First-principles data

Compound, Symmetry, Case, Functional, Remark, Surface energy σ [J m⁻²]
(001)-oriented YHfSb surface, P4/nmm, film 8.1 angstroms in thickness, HSE12s, doubtful: it includes the strain energy of another functional's geometry, 0.90